Calculated properties

* InRhNiHf (No. 216): r²SCAN sizes of spin moments (with spin-orbit coupling, Ni) 0.27 μB
* Ti4O (Pmmm): r²SCAN resistivity times mean free path along worst axis 31.9 ×10⁻¹⁶ Ω m²
* Ta4MgSe8 (No. 194): r²SCAN field gradient Vzz (Mg) -0.68 ×10²¹ V/m², field gradient's asymmetry (Mg) 0.00, quadrupole coupling size (Mg) 3.27 MHz, highest NQR line (Mg) 0.981 MHz
* TaSrKSe4 (No. 11): r2SCAN+rVV10 energy of formation -1.47 eV/atom